A15 Nb3Ge (space group #223), neutral Nb vacancy (V(Nb)), cell size N_atoms = 32; r2SCAN; average nearest-neighbor outward relaxation at the defect site: 0.005 Å; maximum atomic displacement in the host lattice: 0.208 Å
Ba2SrTi3O9 (space group #6), neutral O vacancy (V(O)) (site 1 of 9), cell size N_atoms = 30; r2SCAN; average nearest-neighbor outward relaxation at the defect site: 0.115 Å; maximum atomic displacement in the host lattice: 0.228 Å
ordered In0.4Al0.6As (space group #8), neutral As vacancy (V(As)) (site 1 of 5), cell size N_atoms = 30; r2SCAN; average nearest-neighbor outward relaxation at the defect site: -0.183 Å; maximum atomic displacement in the host lattice: 0.410 Å
ordered Sn0.1Si0.4Ge0.5 (space group #8), neutral Si-on-Ge antisite (Si(Ge)) (site 3 of 5), cell size N_atoms = 30; r2SCAN; average nearest-neighbor outward relaxation at the defect site: -0.036 Å; maximum atomic displacement in the host lattice: 0.038 Å